Computed values

tetragonal Sr₂PtPd₃Ga₄ (P4̄m2, tetragonal) by v2-sregTM -> D(E) averaged from about 0.4 eV below to about 0.4 eV above E_F 0.512 states/eV per atom